r²SCAN+rVV10 run on RaSeS (Fmmm), (101) surface (remark: perhaps lowered by a distortion) finished: surface formation energy = 0.52 J m⁻²
PBE run on Ba2Ru (0001) (P-3m1, No. 164) finished: WF = 2.12 eV
r²SCAN run on V3Zn2Al7 (P4/mmm, No. 123) finished: atomic volume = 14.2 Å^3/atom
r²SCAN+rVV10 run on Th2PaSbO5 (P4/nmm, No. 129) (remark: the magnetic order is undecided) finished: largest local moment = 0.56 Bohr magnetons, magnetic polarization J = 0.00 T, abs((N_↑ − N_↓)/(N_↑ + N_↓)) at E_F = 0.0 %